{"formula": "hafnium zirconate", "sg": "Pc, No. 7", "case": "defect pair of a Ti substitutional on Hf and a N substitutional on O (Ti_Hf–N_O), polar orthorhombic phase, Hf and Zr in alternate (001) planes, charge 0, spin 1/2, on the O site with 2 Hf and 1 Zr at a mean 2.11 Å, about C1 symmetry, nucleus: Zr with 6 O at 2.02 to 2.27 Å and 1 N at 2.29 Å, 2.29 Å from the atom with the most spin", "xc": "DD-PBE0 on HSE06 geometries", "remark": "hardly checked against measurements for such a metal; this charge is never the stable one; the isotropic part is numerically unsure by about 3 MHz; the isotropic part lacks core polarization", "isotropic hyperfine parameter a for zirconium-91 [MHz]": 7.39}
{"formula": "dissociation of adsorbed Si3H8 into adsorbed SiH3SiH2 and SiH3 on the Si-terminated (112) surface of tetragonal WSi2 carrying 9.6 CO per nm²", "case": "slab cell with a surface area of 1.24 nm²", "xc": "r2SCAN+rVV10//rev-vdW-DF2", "remark": "the same calculation in rev-vdW-DF2 missed its lab check on clean surfaces' barriers; the surface itself rearranges; the layer rearranges into a lower form than its reference; the layer has a lower arrangement that the search missed; counts from the reactant's rearranged layer; the search may have missed a lower arrangement of the layer; may include a further rebuilding of the surface; the layer is metastable; a lower path may have been missed; no saddle, and the path may rise further", "forward barrier on the proposed reaction coordinate, measured from the adsorbed reactant [eV]": 2.92}
{"formula": "monoclinic hafnium dioxide", "sg": "P2_1/c, No. 14", "case": "B substitutional on Hf (B_Hf), q = +3, B relaxed off-site to a vacancy–interstitial-like geometry, no electron–phonon scattering, defect density 1e20 cm⁻³", "xc": "PBEsol (partly with r2SCAN force constants) + T-matrix and Boltzmann transport", "remark": "the same calculation in r2SCAN missed its lab check on dopants that give free carriers; the defect's scattering is probably a little low; the host's anharmonic force constants fit less well than usual", "average rate of phonon scattering by defects at 1.5 THz [ns⁻¹]": 14, "average rate of phonon scattering by defects at 2 THz [ns⁻¹]": 44, "average rate of phonon scattering by defects at 3 THz [ns⁻¹]": 120, "average rate of phonon scattering by defects at 4 THz [ns⁻¹]": 120, "average rate of phonon scattering by defects at 6 THz [ns⁻¹]": 140, "average rate of phonon scattering by defects at 8 THz [ns⁻¹]": 180}
{"formula": "a-InGaZnO (In:Ga:Zn = 5:1:3)", "case": "O atom (bonded to 4 In at 2.14 to 2.21 Å), quenched sample no. 5, free of defects", "xc": "HSE06 on r2SCAN geometries", "remark": "such values missed their lab check; a learned potential made the glass", "¹⁷O quadrupolar coupling constant C_Q [MHz]": 2.54}
{"formula": "4H-carborundum", "case": "defect pair of a C monovacancy and a Sc substitutional on Si (V_C–Sc_Si), 4H polytype, charge 0, spin 1/2, on the hexagonal site of C and the quasi-cubic site of Si, about Cs symmetry, nucleus: Si with 4 C at 1.88 to 1.89 Å, 3.01 Å from the atom with the most spin, mean of 2 alike", "xc": "HSE", "remark": "the isotropic part lacks core polarization", "isotropic part of the ²⁹Si hyperfine tensor [MHz]": -15.9, "²⁹Si anisotropic hyperfine parameter b (with A∥ = a + 2b) [MHz]": -1.77}
{"formula": "bare (110)-oriented RuAl surface", "case": "ordered monolayer of the phosphonic acid C12H24F3O3P (R-PO(OH)2 → RPO3H* + ½ H2, R = 12,12,12-trifluorododecyl), Γ = 3.19 molecules nm⁻², 2/cell", "xc": "r2SCAN+rVV10 on rev-vdW-DF2 geometries", "remark": "this kind of calculation missed its lab check; r2SCAN+rVV10's magnetism here may be an artefact; such changes were mostly too negative", "ΔΦ [eV]": -0.78}
{"formula": "V_As near the interface of coherently strained In0.5Ga0.5P on GaAs(001)", "case": "7.7 Å deep in GaAs, measured from interface 1, 4-fold coordinated by Ga", "xc": "HISS", "remark": "one site in one model; shallow levels aren't counted; the defect moves or rebonds away from this site", "lowest-energy charge state with the Fermi level at the GaAs valence band edge [e]": 3, "favored charge state under n-type-limit conditions, EF = EC of GaAs [e]": -3}
{"formula": "interstitially incorporated K in amorphous Ni60Nb40", "case": "initially placed in the largest voids and relaxed, averaged over sites", "xc": "r²SCAN", "remark": "not checked against measurements; a learned potential made the glass", "formation energy in the K-rich limit (bulk K reference) [eV]": 5.05, "insertion energy at the transition state of the easiest hop, with respect to bulk K [eV]": 6.66}